Calculated properties

tetragonal MgCaTe2 [P4/mmm]; mTASK; effective mass of electrons: 0.27 mₑ
Rb2GaScO4 [P2/m]; vdW-DF3-opt1; effective mass of electrons: 0.34 mₑ
tetragonal Al5NP4 [I-4]; DFT (r2SCAN) (remark: doubtful); effective mass of electrons: 0.31 mₑ
rhombohedral CsScSeTe [R3m]; DFT-PBEsol; effective mass of electrons: 0.51 mₑ
trigonal La2CF2 [P-3m1]; v2-sregTM; effective mass of electrons: 0.67 mₑ
tetragonal CsAgC2 [P4/mmm]; hybrid DFT (HSE06); effective mass of electrons: 0.49 mₑ
cubic Fr2YInI6 [Fm-3m]; DFT (r2SCAN); effective mass of electrons: 0.58 mₑ
tetragonal NaCuC2 [P4/mmm]; DFT (r2SCAN); effective mass of electrons: 0.34 mₑ
KIrS2 [P-3m1]; DFT-PBEsol; effective mass of electrons: 0.43 mₑ
MgNb2S6 [C2/m]; DFT-PBEsol; effective mass of electrons: 0.98 mₑ
MgCd2Zn2Te5 [I-4m2]; DFT (r2SCAN); effective mass of electrons: 0.12 mₑ
Ga4B2N4AsP [Cm]; DFT (r2SCAN); effective mass of electrons: 0.23 mₑ
triclinic K2In2Si3GeO12 [P1]; DFT (r2SCAN); effective mass of electrons: 0.42 mₑ
La2YCuO6 [P2/m]; DFT (r2SCAN) (remark: doubtful: two programs disagree under PBEsol); effective mass of electrons: 2.00 mₑ
tetragonal Ca2LaNbO6 [I4/m]; r2SCAN+rVV10; effective mass of electrons: 0.96 mₑ
MgHgS2 [R3m]; DFT-PBEsol; effective mass of electrons: 0.10 mₑ
monoclinic Ba6SSe3Te2 [C2/m]; DFT (r2SCAN) (remark: doubtful); effective mass of electrons: 0.41 mₑ
hexagonal RbLiTe [P-6m2]; DFT-PBEsol; effective mass of electrons: 0.25 mₑ
cubic Rb2AuBr [Fm-3m]; PBEsol+SOC; effective mass of electrons: 0.49 mₑ
tetragonal Tl2PtBr2Cl4 [I4/mmm]; WC; effective mass of electrons: 0.46 mₑ
triclinic As4Te3SeCl4 [P1]; r2SCAN+D3(BJ); effective mass of electrons: 0.60 mₑ
tetragonal Mg2SiGeSb4 [I-4]; DFT (LDA) (remark: doubtful); effective mass of electrons: 0.06 mₑ
ZnSc2O4 [Fd-3m]; v2-sregTM; effective mass of electrons: 0.44 mₑ
rhombohedral Al7N2P5 [R3m]; OFR2; effective mass of electrons: 0.23 mₑ
rhombohedral Ba2SrV2O8 [R-3m]; DFT-PBEsol; effective mass of electrons: 1.83 mₑ
tetragonal LiFeI4 [I-4]; DFT-PBEsol (remark: doubtful); effective mass of electrons: 3.07 mₑ
tetragonal AgCuAl2S4 [I-4]; DFT (r2SCAN); effective mass of electrons: 0.24 mₑ
KSbTe2 [R-3m]; DFT-PBEsol; effective mass of electrons: 0.14 mₑ
NaAgF2 [P63/mmc]; DFT (r2SCAN); effective mass of electrons: 0.58 mₑ
triclinic ZnAl2Se3Te [P1]; DFT-PBEsol; effective mass of electrons: 0.19 mₑ
Ba2OPo [P4/nmm]; DFT-PBEsol; effective mass of electrons: 0.33 mₑ
rhombohedral Li2CdZnAs2 [R3m]; hybrid DFT (HSE06); effective mass of electrons: 0.07 mₑ